Simulation summary

hybrid DFT (HSE06) run on Hf2TiSiO8 in I-4m2, biaxially strained by +2% in the (001) plane finished: calculated band gap = 5.69 eV